{"formula": "ZrTi2Ru3(110)", "sg": "P4/mmm, #123", "case": "thickness t = 8.8 Å", "xc": "GAM", "remark": "doubtful: it includes the strain energy of another functional's geometry", "specific surface energy [J m⁻²]": 2.7}
{"formula": "HgZnS2", "sg": "Pm", "xc": "r2SCAN", "a-axis lattice constant [angstrom]": 6.915, "b [angstrom]": 3.977, "c [angstrom]": 9.879}
{"formula": "NaLiCuF6", "sg": "P312", "xc": "HSE06", "mean density of states in a window of roughly ±0.2 eV centred on EF [states/eV per atom]": 0.482, "spin polarization near EF [%]": 100, "maximum spin magnetic moment on a single atom [μB]": 0.847}
{"formula": "HfZr2Pt2NiAl3", "sg": "Amm2, #38", "xc": "HSEsol", "computed energy gap [eV]": 0.0}
{"formula": "MgCu2SiS4", "sg": "Pmn2_1, #31", "case": "rhenium at the copper position (Re_Cu), 1 out of 8", "xc": "PBEsol+SOC", "total magnetic moment per cell [μB]": 1.963, "largest orbital moment magnitude on any atom [μB]": 0.225}
{"formula": "HfCu2Si2", "sg": "I4/mmm", "xc": "HLE17", "computed energy gap [eV]": 0.0}
{"formula": "YRu2Ge2", "sg": "I4/mmm, #139", "xc": "optPBE-vdW", "mean density of states in a window of roughly ±0.4 eV centred on EF [states/eV per atom]": 0.528}
{"formula": "InGa7TeSe7", "sg": "P3m1, #156", "xc": "DD-RSH-CAM", "computed largest Eg near the Fermi energy [eV]": 1.602, "computed highest occupied to lowest unoccupied eigenvalue gap [eV]": 1.602}
{"formula": "Y2Sc2In3N7", "sg": "C2/m, #12", "case": "neutral vacant yttrium site (Va_Y), 42 atoms per supercell", "xc": "PBEsol", "remark": "doubtful: the moment doesn't fit the electron count, so bands are partly filled on this k-mesh", "computed largest Eg near the Fermi energy [eV]": 0.969, "computed highest occupied to lowest unoccupied eigenvalue gap [eV]": 0.000}
{"formula": "CaFAt", "sg": "P4/nmm, #129", "case": "2D sheet, 1-layer", "xc": "LDA", "E_vac − E_VBM [eV]": 6.1}
{"formula": "BeZn2Te3(100)", "sg": "Imm2, #44", "case": "thickness t = 10.4 Å", "xc": "MS0", "remark": "doubtful: it includes the strain energy of another functional's geometry", "specific surface energy [J m⁻²]": 0.3}
{"formula": "K2PbMoWO8", "sg": "R3m, #160", "xc": "DD-PBE0", "computed energy gap [eV]": 5.9}
{"formula": "Y4IrAg3", "sg": "P4/mmm", "case": "(110) surface, 12.4 Å film", "xc": "r2SCAN", "specific surface energy [J m⁻²]": 1.1}
{"formula": "LaY2Ni4Zn2", "sg": "C2/m, #12", "xc": "r2SCAN", "a-axis lattice constant [angstrom]": 9.738, "b [angstrom]": 4.143, "c [angstrom]": 8.149, "ρ [g cm⁻³]": 6.955, "average nearest-neighbor distance [angstrom]": 2.562, "conventional-cell β [deg]": 97.77}
{"formula": "Sc2Pd5Al", "sg": "Pbam, #55", "case": "cadmium at the palladium position (Cd_Pd) (next to 2 Al, 7 Pd and 4 Sc), 1 out of 20", "xc": "r2SCAN", "substitution energy E_sub [eV]": 2.0}
{"formula": "MgTiIrAl(110)", "sg": "F-43m, #216", "case": "thickness t = 17.5 Å", "xc": "r2SCAN", "work function Φ [eV]": 4.1}